Computed values

bare Cu(111) surface, tricarbonyl(2,3-dimethylbutadiene)ruthenium adsorbed on a full inhibitor layer of aniline (bound by aniline → C6H6N* + ½ H2; 5.4 per nm²), surface cell area 1.48 nm² / rev-vdW-DF2//r²SCAN+rVV10 (remark: not checked against measurements) / molecular ΔE<sub>ads</sub> (negative for binding): -0.42 eV
a-SiO<sub>2</sub> surface terminated by 4.1 Si-CH<sub>3</sub> nm⁻², tricarbonyl(trimethylenemethane)ruthenium adsorbed, surface cell area 1.45 nm² / HSE06-D3(BJ)//r²SCAN+rVV10 (remark: not checked against measurements; one patch of a glass that a learned potential made; the slab may have a lower form) / molecular ΔE<sub>ads</sub> (negative for binding): -0.63 eV
amorphous HfO2 with 6.7 OH per nm², tetrakis(dimethylamido)hafnium adsorbed on a full inhibitor layer of trichloro(propyl)silane (bound by Si(nPr)Cl3 + H* → SiC3H7Cl2* + HCl; 2.5 per nm²), 1.19 nm² cell / r²SCAN+rVV10 (remark: not checked against measurements; one patch of a glass that a learned potential made) / molecular ΔE<sub>ads</sub> (negative for binding): -0.90 eV
bare W(110), tetrakis(ethylmethylamido)hafnium adsorbed on a full inhibitor layer of acetylacetone (enol) (bound by Hacac → C5H7O2* + ½ H2; 2.7 per nm²), less one molecule per cell,, 1.48 nm² cell / optB88-vdW//r²SCAN+rVV10 (remark: not checked against measurements) / molecular ΔE<sub>ads</sub> (negative for binding): -1.23 eV
a-Ta<sub>2</sub>O<sub>5</sub> (4.7 OH/nm²), MoO2Cl2 adsorbed on a full inhibitor layer of (dimethylamino)trimethylsilane (bound by SiMe3(NMe2) + H* → SiC3H9* + C2H7N; 3.9 per nm²), surface cell area 1.27 nm² / ωB97M-V//r²SCAN+rVV10 (remark: not checked against measurements; one patch of a glass that a learned potential made; the slab has a lower form) / molecular ΔE<sub>ads</sub> (negative for binding): -0.44 eV
bare Ru(0001), tetrakis(dimethylamido)hafnium adsorbed on a full inhibitor layer of methanesulfonic acid (bound by MeSO3H → CH3SO3* + ½ H2; 5.7 per nm²), 1.57 nm² cell / optB88-vdW//r²SCAN+rVV10 (remark: not checked against measurements) / molecular ΔE<sub>ads</sub> (negative for binding): -0.86 eV
amorphous Si3N4 with 4.3 NH2 and 4.3 NH per nm², 1-hexene adsorbed, 1.16 nm² cell / optB88-vdW//r²SCAN+rVV10 (remark: not checked against measurements; one patch of a glass that a learned potential made; the slab has a lower form) / molecular ΔE<sub>ads</sub> (negative for binding): -0.80 eV
bare (100) face of TiN, bis(cyclopentadienyl)ruthenium adsorbed on a full inhibitor layer of acetylacetone (enol) (bound by Hacac → C5H7O2* + ½ H2; 3.4 per nm²), surface cell area 1.78 nm² / r²SCAN+rVV10 (remark: not checked against measurements) / molecular ΔE<sub>ads</sub> (negative for binding): -0.58 eV